Q: What does LC-ωPBE-D3(BJ)/SMD//B3LYP-D4 give for the reaction of liquid water with Si(GeH$_{3}$)(OH)$_{2}$-H (a cluster model of SiGe) that breaks the Si-H bond (neat H₂O, associative path, 3 added explicit H₂O) (remark: this method missed its lab check)?
A: The Gibbs free energy barrier at 25 °C (largest rise from the reactants or any preceding minimum) is 101.3 kJ mol⁻¹ and the log10(k$_{Eyring}$/s⁻¹) per bond at 25 °C in pure water is -4.9.

Q: What does LC-ωPBE-D3(BJ)/SMD//B3LYP-D4 give for Si–O bond cleavage in Si(OSiH$_{3}$)F$_{2}$-OSiH$_{3}$ (a cluster model of SiO$_{2}$) by aqueous F⁻ in the presence of NH$_{4}$⁺ (reactants plus 3 explicit H2O, preformed etchant complex conc. 1 M, associative mechanism) (remark: this method missed its lab check)?
A: The Gibbs free energy barrier at 25 °C (largest rise from the reactants or any preceding minimum) is 43.3 kJ mol⁻¹ and the log10(k$_{Eyring}$/s⁻¹) per bond at 25 °C with 1 mol/L pre-associated etchant is 5.2.

Task: estimate the LC-ωPBE-D3(BJ)/SMD//B3LYP-D4 result for HF$_{2}$⁻-mediated Si–Sn bond scission in the SiGeSn model cluster SiH$_{2}$(OH)-SnH$_{3}$ in water (extra explicit H2O: 3, etchant: 1 mol/L, pathway: direct, no adduct) (remark: this method missed its lab check).
Answer: Gibbs free energy barrier at 25 °C (largest rise from the reactants or any preceding minimum) 61.3 kJ mol⁻¹ and log10(k$_{Eyring}$/s⁻¹) per bond at 25 °C with 1 mol/L etchant 2.0

Q: What does ωB97M-V/C-PCM//B3LYP-D4 give for the combined attack of HF(aq) and H$_{3}$O⁺(aq) that cleaves the Si–N bond in silicon nitride modeled as the cluster Si(NHSiH$_{3}$)$_{3}$-NH$_{2}$ (reactants plus 3 explicit H2O, preformed etchant complex conc. 1 M, associative mechanism) (remark: this method missed its lab check; ωB97M-V's Si-N barriers are far below those from measured etch rates)?
A: The Gibbs free energy barrier at 25 °C (largest rise from the reactants or any preceding minimum) is 34.2 kJ mol⁻¹ and the log10(k$_{Eyring}$/s⁻¹) per bond at 25 °C with 1 mol/L pre-associated etchant is 6.8.

Q: What does PBE0-D3(BJ)/SMD//B3LYP-D4 give for Si–Si bond scission in Si(SiH$_{3}$)(OH)$_{2}$-SiH$_{3}$ (Si cluster model) by aqueous F⁻ in the presence of NH$_{4}$⁺ (3 more waters included explicitly, 1 mol dm⁻³ etchant with its components already associated, proceeds associatively, not by the lowest path found) (remark: this method missed its lab check)?
A: The Gibbs free energy barrier at 25 °C (largest rise from the reactants or any preceding minimum) is 51.5 kJ mol⁻¹.

Q: What does ωB97M-V/SMD//B3LYP-D4 give for the silicon nitride wet-etch step in which two HF molecules cleave the Si-N bond of the model cluster Si(NH$_{2}$)$_{3}$-NH$_{2}$ in water (reactants plus 3 explicit H2O, preformed etchant complex conc. 1 M, associative mechanism) (remark: this method missed its lab check; ωB97M-V's Si-N barriers are far below those from measured etch rates)?
A: The Gibbs free energy barrier at 25 °C (largest rise from the reactants or any preceding minimum) is 40.4 kJ mol⁻¹ and the log10(k$_{Eyring}$/s⁻¹) per bond at 25 °C with 1 mol/L pre-associated etchant is 5.7.

Task: estimate the ωB97M-V/SMD//B3LYP-D4 result for the aqueous cleavage of the Ge-H bond of Ge(GeH3)2(OH)-H (a cluster model of germanium) by F⁻ (3 further explicit waters, etchant at 1 mol/L, an alternative to the lowest path found, associative path) (remark: this method missed its lab check; rough, as a constrained structure stands in for a saddle; ωB97M-V's barriers for Ge and SiGe are far above those from measured etch rates).
Answer: Gibbs free energy barrier at 25 °C (largest rise from the reactants or any preceding minimum) 151.4 kJ mol⁻¹

Task: estimate the ωB97M-V/C-PCM//B3LYP-D4 result for Ge–O scission by OH⁻(aq) in the Ge(OH)$_{3}$-OSiH$_{3}$ cluster representing the oxide of SiGe (3 extra explicit H2O, [etchant] = 1 M, associative alternative to the lowest pathway found) (remark: this method missed its lab check).
Answer: Gibbs free energy barrier at 25 °C (largest rise from the reactants or any preceding minimum) 32.4 kJ mol⁻¹

Task: estimate the LC-ωPBE-D3(BJ)/SMD//B3LYP-D4 result for Ge-Si bond oxidation in SiGe (modeled as a GeH$_{3}$-SiH$_{3}$ cluster) by peracetic acid (PAA) in aqueous solution (+3 explicit H₂O, c(etchant) = 1 mol/L, stepwise oxidation, alternative to the most favorable path found) (remark: this method missed its lab check; ωB97M-V's barriers for Ge and SiGe are far above those from measured etch rates).
Answer: Gibbs free energy barrier at 25 °C (largest rise from the reactants or any preceding minimum) 137.7 kJ mol⁻¹

Q: What does LC-ωPBE-D3(BJ)/SMD//B3LYP-D4 give for the aqueous reaction of the OH⁻ ion with B(OH)F-OSi(OH)$_{3}$ (a model cluster for borosilicate glass) that breaks the B–O bond (plus 3 explicit H2O, etchant conc. 1 M, proceeding associatively) (remark: this method missed its lab check)?
A: The Gibbs free energy barrier at 25 °C (largest rise from the reactants or any preceding minimum) is 69.0 kJ mol⁻¹ and the log10(k$_{Eyring}$/s⁻¹) per bond at 25 °C with 1 mol/L etchant is 0.7.

Q: What does LC-ωPBE-D3(BJ)/SMD//B3LYP-D4 give for the aqueous-phase hydrolysis of the Zr-O linkage by H$_{3}$O⁺ in the ZrF$_{3}$-OZr(OH)$_{3}$ cluster representing ZrO$_{2}$ (hydrolytic pathway, 1 M etchant, 3 added explicit waters) (remark: this method missed its lab check; the metal has fewer neighbors than in many solids, so may react far more easily than its film; the metal may hold too few waters; ωB97M-V's barriers on metals are below measured ones; forms with a further bridge, which can be much lower, were left out)?
A: The Gibbs free energy barrier at 25 °C (largest rise from the reactants or any preceding minimum) is 51.7 kJ mol⁻¹ and the log10(k$_{Eyring}$/s⁻¹) per bond at 25 °C with 1 mol/L etchant is 3.7.

Task: estimate the ωB97M-V/C-PCM//B3LYP-D4 result for the aqueous cleavage of the Si-H bond of Si(GeH3)2(SiH3)-H (a cluster model of SiGe) by HF2⁻ (3 further explicit waters, etchant at 1 mol/L, associative path) (remark: this method missed its lab check).
Answer: Gibbs free energy barrier at 25 °C (largest rise from the reactants or any preceding minimum) 89.9 kJ mol⁻¹ and log10(k$_{Eyring}$/s⁻¹) per bond at 25 °C with 1 mol/L etchant -3.0